Within GGA-PBE, Na3As [P63/mmc] (remark: without LO-TO splitting) is found to have a top zone-centre optical mode of 215 cm^-1.